First-principles data

hydroxylated α-cristobalite SiO₂(101) (single silanols, 4.9 OH/nm²), band of the symmetric Si-O stretch of O bonded to two Si (mixed with the symmetric Si-C stretch of CH3 bonded to Si; rock of CH3 bonded to Si; one mode per cell) at the reacting site after the step O-H* + SiMe2(NMe2)2 → O-SiMe2(NMe2)* + HNMe2, in-plane cell area of 1.6 nm²
functional: r2SCAN+rVV10
remark: the product may have lower forms; less sure, as it couples to atoms that were held
share of the named motion in the band: 23 %